(110) VRhSb surface (space group No. 216), 4.2 Å thick
functional: DFT-LDA
maximum local spin moment: 1.238 Bohr magnetons

Sr2CuF6 (space group No. 64)
functional: r2SCAN meta-GGA
maximum local spin moment: 0.748 Bohr magnetons

MgMnSi (space group No. 129)
functional: HSE06 hybrid DFT
remark: doubtful: the result may owe much to the strain of another method's geometry
maximum local spin moment: 3.355 Bohr magnetons

TiCu3O4 (space group No. 10)
functional: r2SCAN meta-GGA
maximum local spin moment: 0.641 Bohr magnetons

CaVO3, (100) surface slab, roughly 8 angstroms thick
functional: HSE12s
maximum local spin moment: 0.898 Bohr magnetons

(110) VNbO4 surface (space group No. 15), 8.8 Å thick
functional: HSE12
maximum local spin moment: 1.633 Bohr magnetons

(010) Ag2CrGaF8 surface (space group No. 65), 7.6 Å thick
functional: HISS
maximum local spin moment: 2.576 Bohr magnetons

Ba3LaFe2O9 (space group No. 164)
functional: HISS
maximum local spin moment: 3.497 Bohr magnetons

Mo2VSe2Te4 (space group No. 156)
functional: SCAN0
maximum local spin moment: 1.403 Bohr magnetons

(11-20) FeCo6Pd surface (space group No. 156), 5.0 Å thick
functional: HSE06 hybrid DFT
maximum local spin moment: 3.247 Bohr magnetons

(001) TiMnO4 surface (space group No. 13), 4.9 Å thick
functional: HSE06 hybrid DFT
remark: not the ground state
maximum local spin moment: 2.654 Bohr magnetons

(100) NdRh2Ge2 surface (space group No. 139), 6.2 Å thick
functional: GGA-PBEsol
maximum local spin moment: 3.484 Bohr magnetons

MnCl2Br2 (space group No. 2)
functional: rVV10
maximum local spin moment: 2.715 Bohr magnetons

Ba2LaRuO6 (space group No. 2), radium substitutional on lanthanum (Ra_La), site fraction 1/4
functional: r2SCAN meta-GGA
remark: not the ground state; doubtful: differences from other cells or methods may come from unequal k-meshes, smearings or other settings
maximum local spin moment: 1.679 Bohr magnetons

Ti2W3C2N3 (space group No. 156), neutral vacant nitrogen site (Va_N) (site 3 of 3), 40-atom simulation cell
functional: GGA-PBEsol
maximum local spin moment: 0.000 Bohr magnetons

CrAsTe (space group Pca21), (100) surface, 6.3 Å film
functional: HSE12
maximum local spin moment: 3.434 Bohr magnetons